Computed values

optB88-vdW gives Te-site Sb (site 3 of 4) in monoclinic MoSeTe (Pm, #6) (25% Sb) a mean density of states in a window of roughly ±0.4 eV centred on EF of 0.449 states/eV per atom.

GGA-PBEsol gives cubic Hf4C3N (Pm-3m, #221) a mean density of states in a window of roughly ±0.4 eV centred on EF of 0.195 states/eV per atom.

BLYP predicts that O-site F (6-fold site) in tetragonal Sr2HfRuO6 (I4/m, #87) (4.17% F) has a mean density of states in a window of roughly ±0.4 eV centred on EF of 0.310 states/eV per atom, a spin polarization near EF of -67.27 %, a total spin magnetic moment of the cell of 7 μ_B and a largest atomic spin magnetic moment of 1.243 μ_B.

r²SCAN gives hexagonal WMoB4 (P-6m2, #187) a mean density of states in a window of roughly ±0.4 eV centred on EF of 0.258 states/eV per atom.

WC gives neutral H at an interstitial site in cubic double perovskite Ba2NaOsO6 (30-atom cell) (remark: doubtful) a mean density of states in a window of roughly ±0.4 eV centred on EF of 0.430 states/eV per atom and a spin polarization near EF of 42.74 %.

SCAN gives In-site Hg in beta-tin-type InSb (under -1% of biaxial strain in the (001) plane, 25% Hg) a mean density of states in a window of roughly ±0.4 eV centred on EF of 0.411 states/eV per atom.

PBE+D3(BJ) predicts that S-site Se (next to 2 Mo and 1 Ti) in orthorhombic TiMo2ReS8 (Pmm2, #25) (1 in 16) has a mean density of states in a window of roughly ±0.4 eV centred on EF of 0.445 states/eV per atom.

BLYP gives a neutral vacancy on the C sublattice in cubic Ge7C (P-43m, #215) (32-atom cell) a mean density of states in a window of roughly ±0.4 eV centred on EF of 0.282 states/eV per atom.